Al5C3N (P63mc) was studied in DFT-r2SCAN, where its formation energy equals -0.48 eV/atom. SnGe₃Te₄ (Pmmm, no. 47) was studied in r²SCAN+rVV10, where its formation energy equals -0.07 eV/atom. The random-alloy phase of Ru₁₋ₓReₓ (x = 0.25) (P6₃/mmc, no. 194) was studied in DFT-r2SCAN, where its formation energy equals -0.05 eV/atom. A random alloy of Zr5Pt2.25Ir0.75 (P63/mcm) was studied in DFT-r2SCAN, where its formation energy equals -0.89 eV/atom. Within DFT-r2SCAN, the random-alloy phase of (YₓIn₁₋ₓ)₂O₃ (x = 0.25) (Ia3̄, no. 206) is found to have a formation energy of -2.33 eV/atom. Within r²SCAN+rVV10, the random-alloy phase of TiₓHf₁₋ₓTe₂ (x = 0.476) (P3̄m1, no. 164) is found to have a formation energy of -0.90 eV/atom. Within r²SCAN+U, a random alloy of LaTi0.25Rh0.75O3 (Pnma) is found to have a formation energy of -2.78 eV/atom. Within DFT-r2SCAN, the random-alloy phase of NbₓCr₁₋ₓB₂ (x = 0.25) (P6/mmm, no. 191) is found to have a formation energy of -0.43 eV/atom. Within r²SCAN+U, the random-alloy phase of GdVₓGa₁₋ₓO₃ (x = 0.625) (Pnma, no. 62) is found to have a formation energy of -3.15 eV/atom. Within DFT-r2SCAN, the random-alloy phase of NbₓV₁₋ₓAs₂ (x = 0.75) (C2/m, no. 12) is found to have a formation energy of -0.55 eV/atom. The random-alloy phase of Ba₄Nb₀.₇₅Ta₁.₂₅O₉ (P6₃/m, no. 176) was studied in DFT-r2SCAN, where its formation energy equals -3.20 eV/atom. Within DFT-r2SCAN, the random-alloy phase of LaAuGe₁₋ₓSnₓ (x = 0.5) (P6₃mc, no. 186) is found to have a formation energy of -0.95 eV/atom.